At the MACE-MPA-0 (machine-learned potential) level, Mg6Sb3As (No. 166) shows a G_VRH of 17.48 GPa, a Young's modulus (Voigt–Reuss–Hill average) of 45.88 GPa, an elastic stiffness coefficient c11 of 61.70 GPa, an elastic stiffness coefficient c12 of 27.68 GPa, an elastic stiffness coefficient c13 of 26.76 GPa and an elastic stiffness coefficient c33 of 83.16 GPa.
At the HSE06@PBE level, a sheet of SnSSe (remark: doubtful) shows an ionization energy of 6.56 eV.
At the PBE level, BeSiAs2 (No. 160) shows a cell volume per atom of 19.4 Å³ per atom.
According to HSE06@PBE, AuYO2 (No. 194) (under biaxial strain of +1.5% in the (0001) plane) has a calculated smallest direct gap of 3.549 eV.
According to PBEsol, Mn2FeTe3 (R-3c) (remark: doubtful) has a unit-cell parameter a of 7.105 Å, a length of lattice vector c of 15.63 Å, a mean nearest-neighbour (NN) spacing of 2.631 Å, a shortest Te nearest-neighbour distance of 2.680 Å and a longest Te–neighbour distance in the first coordination sphere of 2.739 Å.
At the HSE06@PBE level, Ge6SeTe5 (No. 8) (under biaxial strain of -1% in the (001) plane) shows a calculated band gap of 0.70 eV.
According to PET-OMat-S (machine-learned potential), Zn2PCl (P3m1) has a G_VRH of 7.38 GPa, a Young's modulus (Voigt–Reuss–Hill average) of 20.01 GPa, an elastic stiffness coefficient c11 of 76.36 GPa, an elastic stiffness coefficient c12 of 52.91 GPa, an elastic stiffness coefficient c13 of 5.57 GPa and an elastic stiffness coefficient c33 of 14.75 GPa.
At the LAK level, Al2PtCo (No. 123) shows a total magnetic moment per atom of 0.24 μ_B/atom.